First-principles data

Cd2 In1 Li1 Se4 (space group I$\bar{4}$2m, #121), +3% biaxial strain in the (001) plane, other dimensions held
functional: GGA-PBEsol
hole effective mass (harmonic mean over directions): 0.316 m_e
E$_{strain}$: 11.82 meV atom⁻¹
average in-plane stress (σ$_{xx}$ + σ$_{yy}$)/2 (tensile > 0): 2.235 GPa